{"compound": "orthorhombic ZnCd4S5", "space_group": "#44", "method": "PET-MAD-S 1.6 (machine-learned potential)", "formation energy [eV per atom]": -0.86}
{"compound": "alpha-Ga4GeO8", "method": "revPBE+D3", "formation energy [eV per atom]": -1.81}
{"compound": "trigonal In2As4N3Sb3", "space_group": "#156", "method": "r2SCAN+rVV10", "formation energy [eV per atom]": 0.42}
{"compound": "HfZr2SnS8", "space_group": "I-4", "method": "DFT-PBE", "remark": "doubtful: it includes the strain energy of another functional's geometry", "formation energy [eV per atom]": -1.09}
{"compound": "YSc2N3", "space_group": "C2/m", "system": "C2/m order with 44% unlike pairs", "method": "DFT-r2SCAN", "remark": "doubtful: it includes the strain energy of another functional's geometry", "formation energy [eV per atom]": -2.10}
{"compound": "BaCaRu2O6", "space_group": "I-42m", "method": "DFT (LDA)", "formation energy [eV per atom]": -2.18}
{"compound": "rhombohedral WHfCSi", "space_group": "#160", "method": "DFT-PBE", "remark": "doubtful: it includes the strain energy of another functional's geometry", "formation energy [eV per atom]": -0.31}
{"compound": "tetragonal ZnCdMg2Se4", "space_group": "#123", "method": "RPBE", "remark": "doubtful: it includes the strain energy of another functional's geometry", "formation energy [eV per atom]": -0.74}
{"compound": "AsAlNSb", "space_group": "P3m1", "method": "DFT-r2SCAN", "formation energy [eV per atom]": 0.41}
{"compound": "hexagonal Ba3S2Se", "space_group": "#187", "method": "DFT-PBEsol", "formation energy [eV per atom]": -2.07}
{"compound": "trigonal InSc2N3", "space_group": "#164", "method": "DFT-PBEsol", "formation energy [eV per atom]": -1.33}
{"compound": "orthorhombic Sn2CuAg3", "space_group": "#71", "method": "rSCAN", "remark": "doubtful: it includes the strain energy of another functional's geometry", "formation energy [eV per atom]": 0.10}
{"compound": "cubic thallium(I) iodide", "method": "PET-MAD-S 1.6 (machine-learned potential)", "remark": "doubtful: it includes the strain energy of another functional's geometry", "formation energy [eV per atom]": -0.88, "measured": "TlI (Cmcm): formation enthalpy = -29.6 kcal/mol (single crystal, 298 K)"}
{"compound": "orthorhombic AgFeTb", "space_group": "#62", "method": "DFT-PBE", "formation energy [eV per atom]": 0.08}
{"compound": "monoclinic Al2GaIn5P6Sb2", "space_group": "#6", "method": "PET-MAD-S 1.6 (machine-learned potential)", "formation energy [eV per atom]": -0.35}
{"compound": "tetragonal Al2ScLaO6", "space_group": "#123", "method": "SevenNet-l3i5 (machine-learned potential)", "formation energy [eV per atom]": -3.07}